the reaction SiCl2I* → SiCl2* + I* on Si/Ti-terminated Ti5Si3(0001) by harmonic transition-state theory on rev-vdW-DF2 (remark: this method missed its lab check on barriers; the program warned about an electronic state) => log10(k_f/s⁻¹) at 200 °C 6.1, log10(k_f/s⁻¹) at 300 °C 7.2, log10(k_f/s⁻¹) at 400 °C 8.0, log10 of the reverse rate coefficient in s⁻¹ per surface site at 300 °C, for unit coverages of the reacting species -5.8